- θ-TaN(0001), with a full layer of NH in the places of the next N, Cl atom (in Cl3Ta; bonded to Ta; accepting an H bond from N; Cl-Ta 2.51 Å) of the adsorbed product of the step N-TaCl4* + H → N-TaCl3* + HCl (earlier: TaCl5 binds at N-H and loses Cl as HCl), coverage 1.12 per nm²: r²SCAN+rVV10 (remark: an idealized termination; the program warned about the relaxation's electronic state; the product may have lower forms) hydrogen-bond distance to the H of the donor N–H group 2.28 Å, height above the topmost non-hydrogen atom of the adsorbate-free surface 2.8 Å